DFT results

r²SCAN gives Ag3 Ir2 Ti3 in R3̄m an atomic volume of 15.9 Å3/atom.
r²SCAN gives Ag1 Cu4 Ru2 in R3m ((0001)-plane biaxial strain: +2.25%) a DOS within ~0.2 eV of EF of 0.835 states/eV per atom, an E_strain of 14.84 meV atom⁻¹ and a mean in-plane stress σ∥ (positive = tensile) of 7.705 GPa.
WC gives Ag1 H1 Se1 in Cc an atomic volume of 18.3 Å3/atom.
PBEsol predicts that Al4 Ge1 Sb2 Se1 in I4̄2m has an atomic volume of 26.4 Å3/atom.
r2SCAN+D3(BJ) gives Ga1 In1 S2 in P3m1 a CBM effective mass of 0.20 m0.
r²SCAN gives Cr1 Ti2 in I4/mmm ((001)-plane biaxial strain: +1.5%) a DOS within ~0.2 eV of EF of 1.603 states/eV per atom, a Fermi-surface average of vF of 2.499 10⁵ m/s, an E_strain of 4.383 meV atom⁻¹ and a mean in-plane stress σ∥ (positive = tensile) of 3.421 GPa.
LDA gives S4 Se2 Ta1 W2 in Cm (strained +2.25% in shear between [100] and [010]) a DOS within ~0.2 eV of EF of 0.351 states/eV per atom.
r²SCAN gives C₁₈H₁₆N₂O₄ in P1̄ (-3% (100) biaxial strain, out-of-plane dimension fixed) a calculated VBM–CBM gap of 2.76 eV.
MACE-MPA-0 (machine-learned potential) gives Ni1 O3 Pt1 in R3̄ a min. optical phonon freq. at Γ (imag. as negative) of 147.3 cm-1.
vdW-DF gives Ba1 Cu1 Mn1 Se3 in P2₁/m (remark: doubtful: it includes the strain energy of another functional's geometry) a ΔHf of -0.92 eV/atom.
GFN1-xTB (tight binding) gives C5 Nb1 Si4 in R3m a calculated VBM–CBM gap of 0.00 eV.
MACE-MPA-0 (machine-learned potential) predicts that Fe2 Ni9 Pt1 in Cmmm (uniaxial [001] strain of +1.5%) has an E_strain of 1.241 meV atom⁻¹ and a σ_uniaxial (tensile > 0) of 2.364 GPa.